Computed values

Cu4BiAs2PS4 (Pm) by GGA-PBE (remark: doubtful: it includes the strain energy of another functional's geometry) → enthalpy of mixing ΔH_mix from the Pm end members Cu4BiAs3S4 and Cu4BiP3S4 2.127 meV/atom